Pb6S2TeSe3 (No. 38) / TPSS (remark: doubtful: it includes the strain energy of another functional's geometry) / formation energy -0.5 eV atom⁻¹
BeZn3SeTeS2 (No. 25) / vdW-DF3-opt2 / formation energy -0.7 eV atom⁻¹
Ag2ZnPbS4 (No. 82) / DFT-LDA (remark: doubtful: it includes the strain energy of another functional's geometry) / formation energy -0.3 eV atom⁻¹
Sn4S3Se (C2/m) / HSE06 hybrid DFT / formation energy -0.4 eV atom⁻¹
ScGaN2 (No. 65) / r2SCAN meta-GGA / formation energy -1.1 eV atom⁻¹
MgIn2 (C2/c) / PET-MAD-S 1.6 (machine-learned potential) (remark: doubtful) / formation energy -0.1 eV atom⁻¹
AgCu2Al (I-4m2) / OFR2 (remark: doubtful: it includes the strain energy of another functional's geometry) / formation energy -0.1 eV atom⁻¹
Zn2Ga2O5 (No. 160) / r2SCAN meta-GGA / formation energy -1.8 eV atom⁻¹